First-principles data

Crystal & Space group & Functional & E_f [eV/atom] \\
\hline
Pd7AgGe2 & I4/mmm, #139 & DFT (r2SCAN) & -0.3 \\
Rb2Ag2NpSe4 & C2/m, #12 & r2SCAN+rVV10 & -1.2 \\